Calculated properties

Compound, Symmetry, Case, Functional, Computed widest band gap in the vicinity of the Fermi level [eV], Computed energy gap between occupied and unoccupied states [eV]
InN₆Sc₄Y, "C2, monoclinic", "neutral In_Sc (site 1 of 4), 36-atom simulation cell", HSE03, 1.852, 1.852
BiSbSe₃, -, 2D sheet, HSE06@PBE, 1.096, 1.096
KLaO₆Ti₂, "Cm, monoclinic", "In_Ti (site 2 of 2), 1 out of 6", PBE, 2.495, 0.000
AlInSb₂, "P3m1, trigonal", with -1% equibiaxial strain applied parallel to (0001), PBE, 0.477, 0.477
GeO₄Pb, "Cmmm, orthorhombic", "neutral V_O (4-fold site), 24-atom simulation cell", LDA, 0.869, 0.869
Cd₄SSe₂Te, "Pm, monoclinic", "As_Se (site 2 of 2), +2.25% biaxial strain in the (010) plane ({11-20} of the parent hexagonal lattice), 25% As doping", mBJ, 1.437, 0.000
CSn, "P6₃mc, hexagonal", "B_C (site 2 of 3), 1 out of 18", PBE, 0.478, 0.000
BrClLi₂, "P4/mmm, tetragonal", -, HSE06@PBE, 6.639, 6.639